Calculated properties

Compound & Case & Method & Remark & Result \\
\hline
Ga–P bond cleavage in Ga(OH)$_{2}$(H$_{2}$O)-PH$_{2}$ (a cluster model of GaP) by OH⁻ in aqueous solution & microsolvated by 3 additional H2O, c(etchant) = 1 mol/L, bond hydrolysis & PBE0-D3(BJ)/SMD//B3LYP-D4 & this method missed its lab check; the metal has fewer neighbors than in many solids, so may react far more easily than its film; the metal may hold too few waters; ωB97M-V's barriers on metals are below measured ones & Gibbs energy barrier at 25 °C (largest rise from the reactants or any minimum reached first) 89.0 kJ/mol; log10 of the Eyring rate per bond in s⁻¹ (25 °C, 1 mol/L of etchant) -2.8 \\
Si–Ge bond cleavage in SiH(GeH$_{3}$)$_{2}$-GeH$_{3}$ (a cluster model of SiGe) by HF$_{2}$⁻ in aqueous solution & 3 additional explicit water molecules, 1 M etchant, associative mechanism & LC-ωPBE-D3(BJ)/SMD//B3LYP-D4 & this method missed its lab check; rough, as its top isn't a saddle; ωB97M-V's barriers for Ge and SiGe are far above those from measured etch rates & Gibbs energy barrier at 25 °C (largest rise from the reactants or any minimum reached first) 116.1 kJ/mol; log10 of the Eyring rate per bond in s⁻¹ (25 °C, 1 mol/L of etchant) -7.5 \\
the aqueous oxidation of the Ge-H bond of GeH2(GeH3)-H (a cluster model of germanium) by peracetic acid & 3 further explicit waters, etchant at 1 mol/L, one-step oxidation & ωB97M-V/C-PCM//B3LYP-D4 & this method missed its lab check; B3LYP-D4 and ωB97M-V disagree, so the saddle may be misplaced; probably too high, as this functional overestimates saddles with a long O-O bond; ωB97M-V's barriers for Ge and SiGe are far above those from measured etch rates & Gibbs energy barrier at 25 °C (largest rise from the reactants or any minimum reached first) 145.7 kJ/mol; log10 of the Eyring rate per bond in s⁻¹ (25 °C, 1 mol/L of etchant) -12.7 \\
Hf–O bond cleavage in Hf(OH)$_{3}$-OHf(OH)$_{3}$ (a cluster model of HfO$_{2}$) by H$_{2}$O$_{2}$ in aqueous solution with the reagent's O–O bond left intact & 3 additional explicit waters, etchant concentration 1 mol/L, via initial coordination of the entering group to the metal & LC-ωPBE-D3(BJ)/SMD//B3LYP-D4 & this method missed its lab check; the metal has fewer neighbors than in many solids, so may react far more easily than its film; the metal may hold too few waters; ωB97M-V's barriers on metals are below measured ones; forms with a further bridge, which can be much lower, were left out & Gibbs energy barrier at 25 °C (largest rise from the reactants or any minimum reached first) 52.5 kJ/mol; log10 of the Eyring rate per bond in s⁻¹ (25 °C, 1 mol/L of etchant) 3.6 \\
aqueous reaction of HF$_{2}$⁻ with [In(OH)$_{3}$-OSi(OH)$_{3}$]⁻ (a cluster representing a silicate of In) that breaks the In–O bond & 3 additional explicit waters, etchant concentration 1 mol/L, via initial coordination of the entering group to the metal & LC-ωPBE-D3(BJ)/SMD//B3LYP-D4 & this method missed its lab check; continuum solvation is poor at so high a charge; the metal has fewer neighbors than in many solids, so may react far more easily than its film; the metal may hold too few waters; ωB97M-V's barriers on metals are below measured ones; forms with a further bridge, which can be much lower, were left out & Gibbs energy barrier at 25 °C (largest rise from the reactants or any minimum reached first) 22.4 kJ/mol; log10 of the Eyring rate per bond in s⁻¹ (25 °C, 1 mol/L of etchant) 8.9 \\
acid hydrolysis of the In–Sb bond in the InSb cluster model In(OH)$_{2}$(H$_{2}$O)-SbH$_{2}$ by aqueous H$_{3}$O⁺ & microsolvated by 3 additional H2O, c(etchant) = 1 mol/L, bond hydrolysis & PBE0-D3(BJ)/SMD//B3LYP-D4 & this method missed its lab check; the metal has fewer neighbors than in many solids, so may react far more easily than its film; the metal may hold too few waters; ωB97M-V's barriers on metals are below measured ones & Gibbs energy barrier at 25 °C (largest rise from the reactants or any minimum reached first) 122.9 kJ/mol; log10 of the Eyring rate per bond in s⁻¹ (25 °C, 1 mol/L of etchant) -8.7 \\
aqueous cleavage of the Zn-O bond of Zn(OH)(H2O)2-OZn(OH)(H2O)2 (a cluster model of an oxide of In, Ga, Zn or Sn, such as IGZO or ITO) by F⁻ & 3 additional explicit waters, etchant concentration 1 mol/L, via initial coordination of the entering group to the metal & LC-ωPBE-D3(BJ)/SMD//B3LYP-D4 & this method missed its lab check; the metal has fewer neighbors than in many solids, so may react far more easily than its film; the metal may hold too few waters; ωB97M-V's barriers on metals are below measured ones; forms with a further bridge, which can be much lower, were left out & Gibbs energy barrier at 25 °C (largest rise from the reactants or any minimum reached first) 33.9 kJ/mol; log10 of the Eyring rate per bond in s⁻¹ (25 °C, 1 mol/L of etchant) 6.9 \\
aqueous wet-etch step in which water, with help from NH$_{3}$, breaks the Si-F bond of the fluorinated SiO$_{2}$ model cluster Si(OSiH$_{3}$)$_{3}$-F & with 3 extra explicit water molecules and 1 M etchant, via an associative route other than the lowest route identified & r2SCAN-D4/SMD//B3LYP-D4 & this method missed its lab check & Gibbs energy barrier at 25 °C (largest rise from the reactants or any minimum reached first) 52.6 kJ/mol \\
Si nitride Si-N scission by HCl (Si(OH)$_{3}$-NHSiH$_{3}$ cluster, aqueous phase) & with 3 extra water molecules treated explicitly, 1 mol L⁻¹ preassembled etchant, via an associative pathway & LC-ωPBE-D3(BJ)/SMD//B3LYP-D4 & this method missed its lab check; ωB97M-V's Si-N barriers are far below those from measured etch rates & Gibbs energy barrier at 25 °C (largest rise from the reactants or any minimum reached first) 49.9 kJ/mol; log10 of the Eyring rate per bond in s⁻¹ (25 °C, 1 mol/L of preassociated etchant) 4.1 \\
aqueous cleavage of the Si-Si bond of SiF-Si across the dimer of a nine-atom cage cut from Si(100) and capped with H (a cluster model of silicon) by water & neat H₂O, direct path not via an adduct, 3 added explicit H₂O & r2SCAN-D4/SMD//B3LYP-D4 & this method missed its lab check; a lower path may exist & Gibbs energy barrier at 25 °C (largest rise from the reactants or any minimum reached first) 80.5 kJ/mol; log10 of the Eyring rate per bond in s⁻¹ (25 °C, in pure water) -1.3 \\
the aqueous cleavage of the Si-N bond of Si(NHSiH3)(NH2)2-NHSiH3 (a cluster model of silicon nitride) by H3PO4 & 3 further explicit waters, etchant at 1 mol/L, associative path & LC-ωPBE-D3(BJ)/SMD//B3LYP-D4 & this method missed its lab check; probably overstates the barrier, as another protonated group would leave first; ωB97M-V's Si-N barriers are far below those from measured etch rates & Gibbs energy barrier at 25 °C (largest rise from the reactants or any minimum reached first, even off the path) 48.2 kJ/mol; log10 of the Eyring rate per bond in s⁻¹ (25 °C, 1 mol/L of etchant) 4.3 \\
the aqueous cleavage of the Si-As bond of Si(OH)3-AsH2 (a cluster model of arsenic-doped silicon) by HF2⁻ & 3 further explicit waters, etchant at 1 mol/L, associative path & PBE0-D3(BJ)/SMD//B3LYP-D4 & this method missed its lab check & Gibbs energy barrier at 25 °C (largest rise from the reactants or any minimum reached first) 64.7 kJ/mol; log10 of the Eyring rate per bond in s⁻¹ (25 °C, 1 mol/L of etchant) 1.5 \\